1. amorphous InGaZnO4 (cooled at 270 K/ps), O atom (bonded to 1 In, 1 Ga and 1 Zn at 1.82 to 2.10 Å), defect-free, quenched sample 5: LAK on r2SCAN geometries (remark: such values missed their lab check; a learned potential made the glass) C_Q (e²qQ/h) of ¹⁷O 4.97 MHz